Calculated properties

crystal  space group  theory  shear modulus of elasticity [GPa]  Young's modulus of elasticity [GPa]
Ba₃(O₂)₄  Pmmm  r²SCAN  17  44